O vacancy occupied by two H in amorphous In-Ga-Zn oxide with In:Ga:Zn = 1:3:2, averaged across sites, E_F at the CBM, relative to half the O₂ and half the H₂ energies
functional: HISS
remark: a learned potential made the glass; not checked against measurements
defect formation energy, q = +2: 4.42 eV
defect formation energy, q = 0: 4.30 eV

gas-phase electron-impact dissociative ionization e + CrO₂ → CrO⁺ + O + 2e
functional: ωB97M-V//ωB97X-D3(BJ)
remark: not checked against measurements; unsure, as CCSD(T) disagrees
thermochemical onset at 0 K: 13.07 eV

Cu (space group Fm-3m), P on Cu's site at the intrinsic stacking fault on (111)
functional: r2SCAN meta-GGA
remark: not checked against measurements
segregation energy at the site closest to the fault plane (negative = bound): -0.138 eV

a-InGaO (In:Ga = 2:1), H on metal at interstitial H (charge -1)
functional: HSE06 on r²SCAN geometries
remark: such values missed their lab check, which had only other elements; a learned potential made the glass; some sites include a lasting rearrangement of the glass; most sites probably have a lower form
average absolute value of C_Q(²H) across 8 sites: 0.056 MHz
smallest absolute ²H quadrupole coupling constant C_Q among 8 sites: 0.036 MHz
highest absolute value of C_Q(²H) across 8 sites: 0.081 MHz
²H C_Q magnitude std. dev. (1σ, 8 sites): 0.016 MHz

Ir(111) (clean surface), O atom (bonded to C, and to Ir of the surface; accepting an H bond from O) of intact adsorbed acetylacetone (enol), surface concentration Γ = 0.98 nm⁻²
functional: r²SCAN on r²SCAN+rVV10 geometries
Bader effective charge of oxygen in the ground state: -1.05 e
Bader charge on core-ionised O, counting the hole's positive charge: -0.70 e
Bader electrons gained by the adsorbate upon core-hole creation (overestimates the charge transfer): 0.73

cleavage of the Ge-H bond in GeH(GeH₃)₂-H (Ge cluster model) by aqueous HF₂⁻, no further explicit waters, etchant at 1 mol/L, direct path with no adduct
functional: LC-ωPBE-D3(BJ)/SMD//B3LYP-D4
remark: this method missed its lab check; the change with temperature is unreliable; with so few waters the separated reactants lie too high, so the etchant seems too reactive; ωB97M-V's barriers for Ge and SiGe are far above those from measured etch rates
log10 of the reaction rate per bond in 1/s from the Eyring equation at 80 °C with 1 M etchant: -8.0

the reaction CH3O* → HCHO* + H* on Si-terminated hexagonal MoSi2(10-11)
functional: harmonic transition-state theory on rev-vdW-DF2
remark: this method missed its lab check on barriers; the surface itself rearranges
log10(k_f/s⁻¹) at 200 °C: -2.6
log10(k_f/s⁻¹) at 300 °C: 0.0
log10(k_f/s⁻¹) at 400 °C: 1.9
log10 of the reverse rate constant in s⁻¹ at 300 °C, per site at unit coverages: 1.2

rock salt GaN with Ti on 18.8% of the cation sites and compensating vacancies on 6.25% of the cation sites, stress-free, one quasi-random Ga36Ti9N48 cell
functional: DFT-LDA
remark: the same calculation in r2SCAN+rVV10 missed its lab check
relative energy (wurtzite phase = 0): 449.2 meV per formula unit

bare Si(001) slab with the (2×1) reconstruction, band of the bend of GeH bonded to three Si (2 modes per cell) at the reacting site after the step GeH4(g) → GeH3* + H* (at neighbouring atoms of two dimers in one row (bare Ge and bare Ge)), simulation cell of 2.4 nm²
functional: r²SCAN+rVV10
remark: the product may have lower forms
min. harmonic freq. in the band: 570 cm-1
ω_harm (highest mode of the band): 576 cm-1

the gas-phase reaction SiMe3(OEt) + H2O → SiMe2(OH)(OEt) + CH4
functional: PBE0-D3(BJ)
remark: not checked against measurements; the barrier from the reactants' complex may be much higher
ΔH^‡ at 298 K for one step, referenced to isolated reactants: 173.4 kJ/mol
single-step activation entropy from isolated reactants at T = 298 K, p = 1 bar: -157 J/(mol K)

SiF4 adsorbed on Si0.5Ge0.5(100)-(2×1), with one Cl on each dimer atom, coverage 0.82 per nm², intact
functional: r²SCAN+rVV10
remark: one random arrangement of the alloy
energy cost of deforming the surface to its adsorbed geometry: 0.00 eV
deformation energy of the adsorbate: 0.00 eV
interaction term of the adsorption energy, with adsorbate and surface in their deformed geometries: -0.19 eV
ΔE_c,nl on adsorption (nonlocal dispersion term): -0.13 eV
change in zero-point vibrational energy on adsorption: 0.01 eV
highest harmonic wavenumber of the adsorbate: 1023 cm-1

Ti-doped monoclinic ZrO₂ (P21/c) with 9.38% of cation sites substituted, zero stress, one Zr₂₉Ti₃O₆₄ special quasirandom structure (SQS)
functional: HSE06 hybrid DFT
remark: not checked against measurements
short lattice constant of the pseudocubic cell: 5.121 angstrom
b_pc (a_pc ≤ b_pc ≤ c_pc): 5.164 angstrom
longest cell edge in the pseudocubic setting: 5.317 angstrom

reaction Ta(N(CH3)2)2* + H* → Ta(N(CH3)2)* + HN(CH3)2* on Al-terminated Al3Ta(110)
functional: RPBE//rev-vdW-DF2
remark: this method puts whole depositions too far uphill
ΔE_rxn (species adsorbed separately): -0.26 eV

wurtzite GaN co-doped with Be on 2.08% of cation sites and O on 2.08% of anion sites, fully relaxed, one Ga₄₇BeN₄₇O SQS, lowest unconstrained polarization switching pathway found for 48 f.u.
functional: HSE06 on r²SCAN+rVV10 geometries
calculated VBM–CBM gap (at the transition state): 3.12 eV

H-terminated Si₀.₂₅Ge₀.₇₅(001)-(2×1) apart from the reaction site, reaction SiHCl3(g) → SiHCl2* + Cl* (dissociative adsorption) at the two atoms of one dimer (bare Si and bare Si), surface supercell of 2.51 nm²
functional: r²SCAN+rVV10
remark: one random arrangement of the alloy
d(Si–Si) at the TS (bond formed): 3.10 angstrom
TS distance between the Cl and Si atoms that become bonded: 2.43 angstrom
transition-state interatomic distance of the Si–Cl bond broken in the reaction: 2.16 angstrom
lower bound on the imaginary mode frequency at the first-order saddle point: 102 cm-1

Y,Sc-codoped m-Hf₀.₅Zr₀.₅O₂ (P21/c), 3.12% Y and 3.12% Sc per cation site, compensating V_O on 1.56% of O sites, zero stress, one Hf₁₅Zr₁₅YScO₆₃ special quasirandom structure (SQS)
functional: r2SCAN meta-GGA
mean strain-clamped static permittivity, electronic plus ionic: 18.6
minimum principal static dielectric constant (clamped, constant strain): 15.6
middle eigenvalue of the static dielectric tensor at fixed strain: 19.4
greatest principal value of the static relative permittivity tensor at zero strain change: 20.8

gas-phase dissociative ionization e⁻ + nacnac → CH3NC(CH3)CHC(CH3)N + CH3⁺ + 2 e⁻, parent molecule: the neutral radical of the N,N'-dimethyl-2,4-pentanediiminato ligand
functional: ωB97M-V//ωB97X-D3(BJ)
remark: not checked against measurements
thermochemical onset at 0 K: 12.76 eV

BH₂F* dissociation to BHF* + H* at the (111) surface of molybdenum
functional: harmonic transition-state theory on r²SCAN+rVV10//rev-vdW-DF2
remark: the same calculation in rev-vdW-DF2 missed its lab check on barriers
log10(k_f/s⁻¹) at 200 °C: 11.7
log10(k_f/s⁻¹) at 300 °C: 12.0
log10(k_f/s⁻¹) at 400 °C: 12.2
log10 of the reverse rate constant in s⁻¹ at 300 °C, per site at unit coverages: 8.9
log₁₀ of the surface reaction probability per collision from the gas phase at 300 °C: 0.0

reaction Ni(tmeda)(C2H4)Cl* → Ni(tmeda)Cl* + C2H4* on Al/Ni-terminated NiAl(110), tmeda: tetramethylethylenediamine
functional: r²SCAN+rVV10//rev-vdW-DF2
remark: the same calculation in rev-vdW-DF2 missed its lab check; a bond is so stretched that an adsorbate may be little more than its pieces; only an estimate, as no saddle converged
E_a from the adsorbed reactant: 0.20 eV

OH-terminated amorphous SiO₂ (4.1 OH nm⁻²), band of the umbrella of CH3 bonded to Si (mixed with the rock of CH3 bonded to N; 2 modes per cell) at the reacting site before the step O-H* + O-SiMe2(NMe2)* → (O)2SiMe2* + HNMe2 (earlier: SiMe2(NMe2)2 binds at O-H and loses NMe2 as HNMe2), simulation cell of 1.5 nm²
functional: r²SCAN+rVV10
remark: one small patch, and a learned potential made the glass
contrib. of named motion to band: 69 %

RhCl(PF₃)₂* + AlCl₂* -> Rh(PF₃)₂* + AlCl₃* on Al/Rh-terminated RhAl (110)
functional: harmonic transition-state theory on RPBE//rev-vdW-DF2
log10 of the reverse rate constant in s⁻¹ at 300 °C, per site at unit coverages: 5.8

O vacancy filled by one H in amorphous In-Ga-Zn oxide, In:Ga:Zn atomic ratio 5:1:3, average for 4 sites, each surrounded by 2 In and 2 Zn, Fermi energy at the conduction band edge, chemical potentials set by ½O₂ and ½H₂
functional: HSE06 hybrid DFT
remark: a learned potential made the glass; not checked against measurements
defect formation energy, q = +1: 2.76 eV

H-covered 4H-SiC(000-1) with bilayer steps, reaction Al(CH3)3(g) + H* → Al(CH3)2* + CH4(g) (exchange with a surface group; the two bonds swap partners) at a surface Si atom at a step's edge, 2.62 nm² cell
functional: rev-vdW-DF2//r²SCAN+rVV10
remark: not checked against measurements
E_ads before reaction (negative = bound): -0.68 eV
reaction energy after desorption of the gaseous product, relative to the separated reactants: -0.19 eV
product-complex energy relative to the separated reactants (products adsorbed, not yet desorbed): -0.32 eV
product desorption energy: 0.13 eV

the gas-phase silylation Zn(CH3)2 + SiH4 → Zn(SiH3)(CH3) + CH4
functional: PW6B95-D3(BJ)//ωB97X-D3(BJ)
remark: not checked against measurements
enthalpy of activation at 298 K (singlet pathway, from separated reactants): 174.7 kJ/mol